First-principles data

orthorhombic Bi3Ba2 (space group Immm, orthorhombic), +2% biaxial strain in the (001) plane, other dimensions held
functional: DFT (r2SCAN)
⟨dNN⟩: 3.501 Å
min. Ba–1NN distance: 3.714 Å
largest Ba–ligand distance in the first coordination shell: 3.751 Å

CsLuSe2 (space group P63/mmc), on the lattice of CsLuS2
functional: DFT (r2SCAN)
⟨dNN⟩: 2.923 Å
mean bond length between the Se site and its 3 nearest neighbours: 2.766 Å

1T-PdS2 (space group P-3m1, trigonal), on the lattice of PdSe2
functional: r²SCAN+D3(BJ)
⟨dNN⟩: 2.446 Å
mean bond length between the S site and its 3 nearest neighbours: 2.446 Å

Ge2STeSe2 (space group Cm), on the lattice of Si2STeSe2
functional: r²SCAN+D3(BJ)
⟨dNN⟩: 2.330 Å
mean bond length between the Ge site and its 4 nearest neighbours: 2.379 Å

monoclinic V2W2Si3Ge (space group Pm, monoclinic), on the lattice of W2Ti2Si3Ge
functional: DFT (r2SCAN)
⟨dNN⟩: 2.568 Å
mean bond length between the V site and its 12 nearest neighbours: 2.786 Å

Al2PSb (space group Pmc21), +1% biaxial strain in the (001) plane, other dimensions held
functional: DFT (r2SCAN)
⟨dNN⟩: 2.469 Å
min. Al–1NN distance: 2.394 Å
largest Al–ligand distance in the first coordination shell: 2.686 Å

monoclinic VTa2CN2 (space group Cm, monoclinic), on the lattice of Ta2NbCN2
functional: DFT (r2SCAN)
⟨dNN⟩: 2.191 Å
mean bond length between the V site and its 6 nearest neighbours: 2.219 Å

WZ InP, +1.5% uniaxial strain along [1-100], other dimensions held
functional: DFT (r2SCAN)
⟨dNN⟩: 2.567 Å
min. P–1NN distance: 2.567 Å
largest P–ligand distance in the first coordination shell: 2.575 Å

CdI2-type SiS2 (space group P-3m1), +1.2% shear strain between [11-20] and [0001]
functional: r²SCAN+rVV10
⟨dNN⟩: 2.303 Å
min. S–1NN distance: 2.303 Å
largest S–ligand distance in the first coordination shell: 2.305 Å

orthorhombic Hg2Cd2MgSe5 (space group Imm2, orthorhombic), on the lattice of MgCd2Hg2S5
functional: DFT (r2SCAN)
⟨dNN⟩: 2.523 Å
mean bond length between the Se site and its 4 nearest neighbours: 2.535 Å

tetragonal AlCuMo2 (space group P4/mmm, tetragonal), on the lattice of Ti2CuAl
functional: DFT (r2SCAN)
⟨dNN⟩: 2.721 Å
mean bond length between the Mo site and its 12 nearest neighbours: 2.766 Å

tetragonal Mo3Nb2Zr (space group P4/mmm, tetragonal), on the lattice of TiNb2Mo3
functional: DFT (r2SCAN)
⟨dNN⟩: 2.752 Å
mean bond length between the Zr site and its 8 nearest neighbours: 2.820 Å

B2 PdMn, +2.4% biaxial strain in the (001) plane, other dimensions held
functional: DFT (r2SCAN)
remark: not the ground state
⟨dNN⟩: 2.737 Å
min. Pd–1NN distance: 2.737 Å
largest Pd–ligand distance in the first coordination shell: 2.737 Å

3R-MoSe2, +2.4% biaxial strain in the (0001) plane, other dimensions held
functional: r²SCAN+D3(BJ)
⟨dNN⟩: 2.546 Å
min. Mo–1NN distance: 2.545 Å
largest Mo–ligand distance in the first coordination shell: 2.546 Å

monoclinic ZrSnNa2S4 (space group P2/m, monoclinic), on the lattice of Na2SnZrSe4
functional: DFT (r2SCAN)
⟨dNN⟩: 2.771 Å
mean bond length between the S site and its 6 nearest neighbours: 2.935 Å

AuBiO4 (space group I-4)
functional: DFT (r2SCAN)
remark: doubtful: two programs disagree under PBEsol
⟨dNN⟩: 1.992 Å
mean bond length between the Bi site and its 4 nearest neighbours: 2.059 Å